Computed values

Within rev-vdW-DF2, CH3CH(CH3)C(CH3)CH3 adsorbed on Al/Ru-terminated RuAl(110) (remark: this method missed its lab check; some starts fell apart, so it may be short-lived) is found to have an E_form using CH4 gas and H2 gas as references of 3.28 eV.